Simulation summary

HSE06+D3(BJ) gives Ta₂WNbSe₈ (P6̄m2, No. 187) a calculated E_g of 0.00 eV.